{"formula": "indium(II) telluride", "sg": "Fm-3m", "case": "neutral vacancy on the In sublattice (VIn)", "xc": "r2SCAN+rVV10", "formation energy of a vacancy of the most electropositive element [eV]": 0.23, "change in net spin moment caused by a single vacancy [μB]": 0.00}